First-principles data

## zincblende boron nitride, Ti-on-B substitution
HSE06 results
distance from the Ti atom to its nearest neighbour, N (charge +1): 1.80 Å
displacement of the Ti atom from the lattice site (charge +1): 0.02 Å
distance from the Ti atom to its nearest neighbour, N (charge 0): 1.83 Å
displacement of the Ti atom from the lattice site (charge 0): 0.02 Å
distance from the Ti atom to its nearest neighbour, N (charge -1): 1.87 Å
displacement of the Ti atom from the lattice site (charge -1): 0.05 Å

## indium nitride (InN), Ti interstitial
HSE06 results
distance from the Ti atom to its nearest neighbour, N (charge +4): 1.88 Å

## Al3YN4 [No. 8], Ti-on-Al substitution, ordered-alloy cell, site 2a, N coordination number 4, mean interatomic distance to these N atoms 1.95 Å
HSE06 results
distance from the Ti atom to its nearest neighbour, N (charge +1): 1.84 Å
displacement of the Ti atom from the lattice site (charge +1): 0.09 Å
distance from the Ti atom to its nearest neighbour, N (charge 0): 1.97 Å
displacement of the Ti atom from the lattice site (charge 0): 0.11 Å